Simulation summary

| Formula | Space group | System | Theory | Remark | Result |
|---|---|---|---|---|---|
| monoclinic hafnium oxide | P21/c, monoclinic | F dopant on an O site, charge 0, spin 1/2, on the O site with 3 Hf at a mean 2.08 Å, about C1 symmetry, nucleus: Hf with 7 O at 2.04 to 2.26 Å, 5.66 Å from the atom with the most spin | HSE06 | - | atomic spin population (Voronoi partitioning) 0.010 electrons; Ns↑ − Ns↓ in the atom's PAW sphere 0.001 electrons; atomic d spin population ρd (PAW sphere) 0.009 electrons |
| palladium (Pd) | Fm-3m, cubic | N in an interstitial position, competing low-energy geometry, N–Pd coordination number 6, d(N–nearest ideal Pd site) = 1.96 Å | r²SCAN | run without spin, though r2SCAN would give the crystal moments; rough, from a coarse k-mesh | defect relaxation volume 8.9 Å^3 |
| two-quintuple-layer α-In2Se3 slab with stacking sequence AbBcA-BaCcB and both tetrahedral sides turned away from the van der Waals gap | - | compressed along the stacking direction at 0.5 GPa, stacking written bottom first, anions in caps | optB86b-vdW | not checked against measurements; a layer's own planes slip at some shifts, so it may keep its form only by symmetry; sensitive to the choice of valence shells | vertical distance between the nearest atomic planes of adjacent layers 2.835 Å |
| a-SiC:H with 42 at.% H (modeled as Si40C44H60) | - | one NO molecule | PBE0-D3(BJ) on r2SCAN+rVV10 geometries | not checked against measurements; the glass is a bond-switching model; the search can miss sites where the gas takes an electron or reacts | incorporation energy at the lowest-energy site (relative to the isolated gas species, negative if bound, median of 5 supercells) -0.10 eV |
| a-AlOF | - | reaction AlCl2* + F* → Al vacancy + AlFCl2(g) at a top Al atom (originally bonded to 4 F and 2 O), rebuilt surface structure, A_cell = 1.39 nm² | rev-vdW-DF2//r2SCAN+rVV10 | not checked against measurements; a state may be metastable; one site of one small amorphous model | E_des(etch product) 4.44 eV |
| interstitial O in amorphous InGaZnO4 (cooled at 3 K/ps) | - | at a site where it rests at charge 0 as a peroxide ion, with O bonded to Ga at 2.06 Å, In at 2.37 Å, In at 2.44 Å, and O bonded to Ga at 1.86 Å, In at 2.44 Å | DD-PBE0 | a learned potential made the glass; not checked against measurements, and a related check on crystals missed; a single hole may be bound too weakly; one site in one model; includes a lasting rearrangement of the glass | U_eff -0.94 eV |
| a-HfO2 on a-InGa3Zn2O8 | - | Hf atom (bonded to 5 O at 1.98 to 2.13 Å; 1.4 Å into the amorphous HfO2 from the interface) in a stack | HSE06 | one small model of the interface | IAO partial charge on Hf in the ground state 1.57 e |
| gas-phase ion-pair formation e⁻ + BMe(OMe) → B(OMe)⁺ + CH3⁻ + e⁻ | - | - | PBE0-D3(BJ)//ωB97X-D3(BJ) | not checked against measurements | 0 K thermochemical limit for the reaction 11.51 eV |
| gas-phase dissociative electron attachment e⁻ + Si(nBu)Cl2 → SiCl2 + nBu⁻ | - | - | r2SCAN-D4//ωB97X-D3(BJ) | not checked against measurements | 0 K thermochemical limit for the reaction 2.19 eV |
| bare W(110) | - | reaction Hf(NEtMe)4 → C12H31HfN4* + H* (by C-H scission; Hf(NEtMe)4 = tetrakis(ethylmethylamido)hafnium) at a full inhibitor layer of trimethoxy(propyl)silane (bound by Si(nPr)(OMe)3 → SiC5H13O2* + CH2O* + ½ H2; 2.0 per nm²), less one molecule per cell,, 1.48 nm² cell, gas at 10 Pa | transition-state theory on rev-vdW-DF2//r2SCAN+rVV10 | not checked against measurements; an unconfirmed saddle; the reference layer relaxed to a lower form; with estimated vibrations | kB T² d ln k/dT for the reaction from the adsorbed state at 250 °C 0.40 eV; log10[k(250 °C)/s⁻¹] for the adsorbed precursor state reacting 5.6; log10 kr (reverse reaction, kr in s⁻¹) at 250 °C 5.9; log10 of the probability of reaction per gas-surface collision at 250 °C -4.6 |
| Au | Fm-3m | free-standing 2.38 nm thick (111) film, 10 atomic layers, 300 K, current along [10-1] | r²SCAN | not checked against measurements | Sharvin conductance per unit width with EF shifted by -0.2 eV 26.9 G₀/nm; Sharvin conductance per unit width with EF shifted by -0.1 eV 27.3 G₀/nm; Sharvin conductance per unit width with EF shifted by +0.1 eV 28.1 G₀/nm; Sharvin conductance per unit width with EF shifted by +0.2 eV 28.4 G₀/nm |
| wurtzite ZnO | P63mc | Ga on Zn's site | r²SCAN | - | closest gallium–oxygen distance, charge state +1 1.86 Å; off-center distance of the Ga dopant, charge state +1 0.01 Å |
| t-ZrO2:Sc (P42/nmc) with 6.25% Sc on the cation sublattice and 1.56% charge-compensating V_O on the O sublattice | - | in-plane cell vectors of the polar phase's (111) plane scaled by 0% biaxial strain, own orientation of lowest energy, one special quasi-random Zr30Sc2O63 cell | r2SCAN+rVV10 | - | mean Born charge of scandium 3.98 e; mean Born charge of zirconium 5.41 e; mean Born charge of oxygen -2.70 e |
| interstitial B at the Σ7 (321)[-111] symmetric tilt grain boundary in CsCl-type NiAl | - | solute coverage of 3.26 nm⁻² | r²SCAN | - | shortest boron-nickel distance 1.99 Å; shortest boron-aluminum distance 2.22 Å; q_Bader(B solute) -1.58 e; Δδn (normal expansion, relative to clean GB) 0.17 Å |
| amorphous In-Ga-Zn oxide (In:Ga:Zn = 10:1:1) | - | 11 O atoms (those within 4 Å of the defect) at an O vacancy (charge +2; the missing O was bonded to 3 In; nearest metals In at 2.4 Å, In at 2.6 Å, In at 2.9 Å, In at 2.9 Å and Zn at 3.2 Å) | r²SCAN | not checked against measurements; a learned potential made the glass; without the cell's charged background, about 0.2 eV higher per unit of positive charge | site-averaged initial-state O 1s CLBE shift relative to the same sites without the defect 0.18 eV |
| amorphous SiO2 after drying, with exposed, strained Si and a free OH coverage of 1.4 per nm² | - | reaction [C6H5N]H* + MoCl5 → [C6H5N]MoCl4* + HCl at a full inhibitor layer of aniline (bound by aniline → C6H6N* + H*; 1.4 per nm²), less one molecule per cell,, 1.45 nm² slab cell, gas phase at 10 Pa | transition-state theory on optB88-vdW//r2SCAN+rVV10 | not checked against measurements; one patch of a glass that a learned potential made; the slab has a lower form; with estimated vibrations | log10 of the site-normalised net rate (s⁻¹) at 250 °C, parallel reactions not considered -9.3; log10 of the site-normalised net rate (s⁻¹) at 400 °C, parallel reactions not considered -7.3; log10 of the site-normalised net rate (s⁻¹) at 550 °C, parallel reactions not considered -6.0 |
| gaseous CoCl2(PMe3) | - | name: dichloro(trimethylphosphine)cobalt | binary-encounter-Bethe (BEB) theory on Hartree-Fock orbitals with an ωB97M-V threshold | not checked against measurements; its ionization threshold is unsure; Hartree-Fock's electronic state may differ from DFT's | total electron-impact ionization cross section Q_ion(10 eV) 0.0978 Å²; total electron-impact ionization cross section Q_ion(12 eV) 0.548 Å²; total electron-impact ionization cross section Q_ion(15 eV) 2.71 Å²; total electron-impact ionization cross section Q_ion(20 eV) 7.13 Å²; total electron-impact ionization cross section Q_ion(30 eV) 13.7 Å²; total electron-impact ionization cross section Q_ion(50 eV) 19.2 Å² |
| SOCl2 adsorbed on bare cubic TaN(100), distorted | - | coverage 0.65 per nm², reacted: split into SO (on Ta) and 2 × Cl (on Ta), 2 S-Cl bonds opened | vdW-DF2 | distant slab atoms move, so it may depend on the cell's size; the thin slab distorts; the surface is metastable, as it has a lower form | shortest bond from adsorbate O to surface Ta 1.96 Å |
| P21/c-phase Hf0.5Zr0.5O2 doped with tungsten (12.5% of cation sites), charge-balanced by cation vacancies (6.25% of cation sites) | - | stress-free, Zr14Hf12W4O64 SQS supercell, one configuration | r2SCAN+rVV10 | not checked against measurements; the polar phase is strongly distorted | energy relative to the polar orthorhombic Pca2_1 phase -55.1 meV per formula unit |
| reaction of TiI4 with HCl to form TiClI3 and HI in the gas phase | - | - | r2SCAN-D4//ωB97X-D3(BJ) | the same calculation in ωB97M-V missed its lab check on activation energies | activation enthalpy at 298 K relative to the separated reactants on the singlet surface 41.9 kJ mol⁻¹ |
| pristine Rh(111) | - | ordered monolayer of the thiol C18H38S (R-SH → RS* + ½ H2, R = octadecyl) | BEEF-vdW on rev-vdW-DF2 geometries | not checked against measurements; a small difference, which magnifies errors | energy change per molecule added on taking the packing density from 4.02 to 4.60 per nm² (negative if energy is released) -2.8 eV; energy change per molecule added on taking the packing density from 4.60 to 5.36 per nm² (negative if energy is released) -3.1 eV |
| gas-phase reaction Te(NMe2)2 + H2O → Te(NMe2)(OH) + HNMe2 | - | - | CCSD(T)//PBE0-D3(BJ) | not checked against measurements | molar enthalpy of reaction, Δ_rH_m, at 298 K 13.6 kJ mol⁻¹ |
| a-Si3N4 with 4.3 NH2/nm² and 4.3 NH/nm² | - | etch step (*N)2(*NH)Si(NH2) + HF(g) + HF(g) → (*N)(*NH)SiF(NH2) + *NH + HF(g) (HF breaking the Si-N back bond (to *N), with a second HF as the proton's relay), four-coordinate Si site, Si-N = 1.71/1.71/1.81/1.85 Å in the initial state, 1.81 Å bond dissociates, 1.16 nm² periodic cell | rev-vdW-DF2//r2SCAN+rVV10 | not checked against measurements; a better way to the gas may need less; its edge-sharing tetrahedra may be unusually reactive; one patch of a glass that a learned potential made; one site of one small amorphous model; the surface is metastable, as it has a lower form | desorption energy E_des of the volatile product 0.54 eV |
| bare Mo(110) | - | reaction C2H5S* → C2H4 + SH* at a full inhibitor layer of ethanethiol (bound by EtSH → C2H5S* + ½ H2; 5.9 per nm²), 1.54 nm² cell | RPBE//r2SCAN+rVV10 | r2SCAN+rVV10 missed its lab check on layers' densities and losses | Ea 1.24 eV; reaction energy to the adsorbed products 0.84 eV; E_rxn, separated final state 0.69 eV; E_des of the gaseous product -0.15 eV |
| β polymorph of Ga2O3 (C2/m) with 9.5×10²⁰ chlorine atoms per cm³ in place of 1.67% of its oxygen atoms | - | periodic array of neutral dopants, site beside 3 Ga (1 of them tetrahedral), at the undoped r2SCAN lattice, site symmetry m | r²SCAN | not checked against measurements | average Cl nearest-neighbor distance 2.349 Å; smallest first-neighbour distance around chlorine 2.285 Å; largest first-shell Cl–neighbor separation 2.381 Å; off-centre displacement of chlorine 0.37 Å; average first-nearest-neighbor (1NN) distance at the host site prior to substitution 1.909 Å |
| Co | Fm-3m | free-standing 0.59 nm diameter [100] nanowire, 9 atoms per repeat | RPBE on rescaled PBEsol geometries | not checked against measurements | formation energy per atom relative to the parent bulk crystal at 0 K 1.136 eV/atom; excess energy per unit nominal surface area at 0 K 2.44 J/m^2 |
| anatase TiO2 with 1 Ce for Ti in 8 formula units | - | stress-free, space group Cmm2, the ideal anatase cell's axes a ≤ b | LDA | the same calculation in PBEsol on the r2SCAN+rVV10 structure missed its lab check; functionals give different space groups | clamped-ion permittivity ε∞,a 6.84; optical dielectric constant along the b axis 6.56; high-frequency dielectric constant along c 6.12 |
| V_O defect in the interface region of a-Al2O3 on a-InGaZn4O7 | - | at a depth of 3.8 Å in amorphous InGaZn4O7 from interface 2, with 1 Ga, 1 In and 1 Zn nearest neighbors | HISS | one site in one model; a metastable level in HSE06; the glass itself may hold the carrier; the defect moves or rebonds away from this site; a nearby site is lower; a lower state of another sort isn't counted; not converged with the cell's size; a lower structure may be missing; the same calculation in HSE06 missed its lab check | +2/+1 trap level above the valence band edge of amorphous InGaZn4O7 2.86 eV |
| benzotriazole adsorbed on bare C54-TiSi2(001) | - | non-dissociative adsorption, θ = 0.64 nm⁻² | r2SCAN+rVV10 | the thin slab distorts; the surface is metastable, as it has a lower form | net QTAIM charge of the adsorbate -1.20 e; Φ(with adsorbate) − Φ(without adsorbate) -0.29 eV |
| w-AlN:Er with Er at 50% of cation sites | - | fully relaxed, single Al24Er24N48 SQS, single domain | r²SCAN | not checked against measurements | stiffness coefficient C11 219 GPa; stiffness coefficient C12 128 GPa; stiffness coefficient C13 119 GPa; stiffness coefficient C33 176 GPa; stiffness coefficient C44 80 GPa |
| phosphorus-doped 2H-WS2 (P63/mmc) at a doping level of 5.7×10²⁰ atoms/cm³ (1.56% S-site substitution) | - | neutral dopants periodically arranged in the layered bulk, cell fixed to the undoped r2SCAN+rVV10 one, spin-orbit interaction omitted | TASK on r2SCAN+rVV10 geometries | the same calculation in HSE06 missed its lab check | optical (conductivity) effective mass of holes in the c direction (undoped host, RBA, same carrier density) 0.914 m₀; m*_opt ⊥ c (rigid-band model of the undoped host at the same hole density) 0.675 m₀ |
| polar orthorhombic (Pca21) Hf0.5Zr0.5O2 with Zn on 3.12% of the cation sites and compensating vacancies on 1.56% of the O sites | - | stress-free, one quasi-random Zr16Hf15ZnO63 cell | r2SCAN+rVV10 | - | Zn effective coordination number 5.0; mean bond length at Zn sites 2.085 Å; Hf effective coordination number 6.7; mean bond length at Hf sites 2.127 Å; Zr effective coordination number 6.7; mean bond length at Zr sites 2.143 Å |